Computed values

ωB97M-V//ωB97X-D3(BJ) run on e + TeI3 → I + TeI2+ + 2e (dissociative ionization, gas phase) (remark: not checked against measurements) finished: thermochemical threshold energy at 0 K = 8.66 eV
PBE0-D3(BJ)//ωB97X-D3(BJ) run on Br⁺ fragment ion production via e⁻ + SiHBrI → SiHI + Br⁺ + 2e⁻ in the gas phase (remark: not checked against measurements) finished: thermochemical threshold energy at 0 K = 14.58 eV
PBE0-D3(BJ)//ωB97X-D3(BJ) run on gas-phase dissociative ionization e⁻ + GeMe2(SiH3) → GeMe2 + SiH3⁺ + 2 e⁻ (remark: not checked against measurements; a structure keeps a stray imaginary mode) finished: thermochemical threshold energy at 0 K = 10.23 eV
ωB97M-V//ωB97X-D3(BJ) run on gas-phase dissociative ionization e⁻ + Se(vinyl) → Se⁺ + C2H3 + 2 e⁻ (remark: not checked against measurements) finished: thermochemical threshold energy at 0 K = 12.91 eV
PBE0-D3(BJ)//ωB97X-D3(BJ) run on gas-phase dissociative ionization e⁻ + Fe(CO)3(NCMe) → Fe(CO)3 + MeCN⁺ + 2 e⁻, NCMe: acetonitrile (remark: not checked against measurements) finished: thermochemical threshold energy at 0 K = 13.02 eV
B2GP-PLYP-D3(BJ)//ωB97X-D3(BJ) run on reaction MnBr(CO)3(g) + e⁻ → MnBr(CO)2⁺(g) + CO(g) + 2e⁻ (remark: not checked against measurements) finished: thermochemical threshold energy at 0 K = 8.44 eV
CCSD(T)//ωB97X-D3(BJ) run on the gas-phase dissociative electron attachment e⁻ + Ga(NEt2) → Ga + NEt2⁻ (remark: not checked against measurements) finished: thermochemical threshold energy at 0 K = 2.44 eV
ωB97M-V//ωB97X-D3(BJ) run on the gas-phase dissociative electron attachment e⁻ + Ni(CO)3(CNMe) → Ni(CO)3 + CNMe⁻ (as loosely held pieces), CNMe: methyl isocyanide (remark: not checked against measurements) finished: thermochemical threshold energy at 0 K = 1.33 eV
r2SCAN-D4//ωB97X-D3(BJ) run on the gas-phase ion-pair formation e⁻ + OAc → CH3CO⁺ + O⁻ + e⁻, parent molecule: the neutral radical of the acetato ligand (remark: not checked against measurements) finished: thermochemical threshold energy at 0 K = 10.29 eV
B2GP-PLYP-D3(BJ)//ωB97X-D3(BJ) run on gas-phase dissociative electron attachment e⁻ + Al(OEt)2 → Al(OEt) + OEt⁻ (remark: not checked against measurements) finished: thermochemical threshold energy at 0 K = 1.14 eV
CCSD(T)//ωB97X-D3(BJ) run on the gas-phase dissociative electron attachment e⁻ + InMe2(NCO) → InMe(NCO) + CH3⁻ (remark: not checked against measurements) finished: thermochemical threshold energy at 0 K = 2.64 eV
B2GP-PLYP-D3(BJ)//ωB97X-D3(BJ) run on gas-phase ion-pair process e⁻ + SiF(OH)3 → SiF(OH)2⁺ + OH⁻ + e⁻ (remark: not checked against measurements) finished: thermochemical threshold energy at 0 K = 11.50 eV
B2GP-PLYP-D3(BJ)//ωB97X-D3(BJ) run on gas-phase dissociative electron attachment e⁻ + ZrCp(NMe2)2 → ZrCp(NMe2)⁻ + NMe2 (remark: not checked against measurements; a ground state's spin is unsure) finished: thermochemical threshold energy at 0 K = 3.73 eV
r2SCAN-D4//ωB97X-D3(BJ) run on the gas-phase dissociative ionization e⁻ + BMe2(NH3) → BMe(NH3) + CH3⁺ + 2 e⁻ (remark: not checked against measurements) finished: thermochemical threshold energy at 0 K = 13.94 eV
PBE0-D3(BJ)//ωB97X-D3(BJ) run on reaction IrCl(PF3)2(g) + e⁻ → IrCl(PF3)⁺(g) + PF3(g) + 2e⁻ (remark: not checked against measurements) finished: thermochemical threshold energy at 0 K = 11.41 eV
ωB97M-V//ωB97X-D3(BJ) run on gas-phase dissociative ionization e⁻ + HfCpH2 → HfCpH⁺ + H + 2 e⁻ (remark: not checked against measurements) finished: thermochemical threshold energy at 0 K = 9.34 eV